Calculated properties

hybrid DFT (HSE06) run on La₂GeBr₂ (P3̄m1, No. 164) finished: calculated min. direct gap = 0.81 eV, calculated electronic band gap E_g with SOC included = 0.63 eV